compound; symmetry; system; method; remark; result
cubic Cs2KIrF6; Fm-3m, No. 225; -; PET-MAD-S 1.6 (machine-learned potential); -; "isotropic shear modulus μ (Hill approximation) 20.24 GPa; VRH-averaged elastic modulus E 51.44 GPa; single-crystal elastic constant C11 83.27 GPa; single-crystal elastic constant C12 14.51 GPa; single-crystal elastic constant C44 13.98 GPa; polycrystalline Poisson's ratio ν (Hill average) 0.271"
tetragonal NbPd5Ag2; I4/mmm, No. 139; Au_Pd defect (next to 4 Ag, 2 Nb and 6 Pd), 1 out of 20; r2SCAN+D3(BJ)-ATM; -; density of states within about 0.4 eV of the Fermi energy 0.452 states/eV per atom
monoclinic LaPd2Sn2; C2/m, No. 12; (010)-oriented surface, 10.2 Å thick film; DFT-PBEsol; -; specific surface energy 1.30 J/m^2
Li2BaCaP2; P-3m1; (11-20) surface, 6.6 Å film; SCAN+rVV10; doubtful: it includes the strain energy of another functional's geometry; specific surface energy 0.90 J/m^2
orthorhombic Ti2I5Br; Amm2, No. 38; -; r2SCAN+D3(BJ); -; formation energy -1.27 eV atom⁻¹
tetragonal CoAgAl; I4mm, No. 107; -; DFT-HSE06; -; "density of states within about 0.2 eV of the Fermi energy 0.289 states/eV per atom; mean Fermi speed 7.407 10⁵ m/s"
rhombohedral MgMnC2O6; R-3, No. 148; N_O defect, 1 out of 18; B3LYP; -; "computed highest occupied to lowest unoccupied eigenvalue gap 2.433 eV; total spin magnetic moment of the cell 14 Bohr magnetons; max. atomic spin moment m_s 4.589 Bohr magnetons"
monoclinic NaIn2GaI4; P2/m, No. 10; V_I⁰ defect (next to 1 Ga, 3 In and 2 Na), simulation box of 32 atoms; sX-LDA; doubtful: a hybrid seldom loses a moment, so this one has probably kept a false state from its start; "computed width of the largest electronic gap close to E_F 1.134 eV; computed highest occupied to lowest unoccupied eigenvalue gap 0.000 eV; total spin magnetic moment of the cell 0.000 Bohr magnetons; max. atomic spin moment m_s 0.000 Bohr magnetons"